* W-doped InGaZnO4 (R3m, 4% of Zn sites, 4.9×10²⁰ cm⁻³), crystal with Ga and Zn in separate layers, periodic array of neutral dopants, at the undoped r2SCAN lattice, site symmetry 3m: r²SCAN (remark: not checked against measurements) ⟨dNN⟩ around W 2.002 Å, smallest first-neighbour distance around tungsten 1.934 Å, longest W nearest-neighbor bond length 2.190 Å, W off-centering distance 0.13 Å, net magnetic moment per dopant 2.02 Bohr magnetons, average distance from the original host atom to its nearest neighbors before substitution 1.987 Å